Compound & Space group & Case & Method & Remark & Result \\
\hline
elementary step C$_2$H$_5$* + * → CH$_3$* + CH$_2$* on Si-terminated Mo$_3$Si(110) & - & - & rev-vdW-DF2 & this method missed its lab check & activation barrier relative to the adsorbed reactant 1.89 eV \\
amorphous multicomponent oxide with In, Ga and Zn cations in a mole ratio of 2:2:1 & - & O atom (bonded to 1 In, 1 Ga and 1 Zn; 1.69 Å from the defect) at interstitial H (charge +1; as a hydroxyl; nearest metals Ga at 2.3 Å, Ga at 2.5 Å, Zn at 2.6 Å, In at 2.7 Å and Zn at 3.2 Å) & HSE06 on r2SCAN geometries & such values missed their lab check; a learned potential made the glass & ¹⁷O NMR quadrupolar coupling parameter C_Q 4.39 MHz \\
otherwise H-covered 4H-SiC(000-1) with bilayer steps & - & reaction SiH3* + H* → SiH2* + H2(g) (elimination from an adsorbed fragment; the group's H leaves with the other site's H) at an atom of a step's edge and the lower terrace's nearest (Si-SiH3 and C-H), 2.62 nm² cell & r2SCAN+rVV10 & - & Bader partial charge of the reacting carbon atom at the transition state -2.56 e; Bader partial charge of the reacting silicon atom at the transition state 1.94 e \\
MoSi2 & I4/mmm & dissolved Pt, rich limits set by the pure elements or spontaneous vacancies, ignoring other compounds & r²SCAN & this method missed its lab check; may not be converged with the cell's size; this route is in doubt & equilibrium activation energy for diffusion by the Mo vacancy mechanism, relative to its most stable site (Mo-rich limit) 10.48 eV; equilibrium activation energy for diffusion by the Si vacancy mechanism, relative to its most stable site (Mo-rich limit) 2.34 eV; equilibrium activation energy for diffusion by the Mo vacancy mechanism, relative to its most stable site (Si-rich limit) 8.52 eV; equilibrium activation energy for diffusion by the Si vacancy mechanism, relative to its most stable site (Si-rich limit) 4.62 eV \\